DFT results

Ca-Au-Ga compound Ca2AuGa (P4/mmm, #123), (1 1 0) facet, film thickness 7.6 Å by HISS+SOC → vacuum work function 3.3 eV
MnFe3Co (Imm2), (010) surface, 3.5 Å film by GGA-PBEsol → vacuum work function 4.8 eV
Y-Ru-Rh compound Y6RuRh5 (Cmmm, #65), (0 1 0) facet, film thickness 21.5 Å by SOGGA → vacuum work function 3.6 eV
BaSrCu2Si2 (P-3m1), (11-20) surface, 8.2 Å film by GGA-PBEsol → vacuum work function 3.2 eV
Ni3Ga2Al (P-3m1), (11-20) surface, 8.1 Å film by r²SCAN → vacuum work function 4.8 eV
AlB2 (aluminum boride) (P6/mmm, #191), (11-20) facet, film thickness 7.5 Å by vdW-DF3-opt2 → vacuum work function 5.0 eV
Ag-Cu compound AgCu6 (Immm, #71), (1 1 0) facet, film thickness 4.2 Å by r²SCAN → vacuum work function 4.7 eV
Ti-Ta-Al compound TiTaAl, (10-10) thin film, ca. 8 Å thick by GGA-PBEsol → vacuum work function 4.0 eV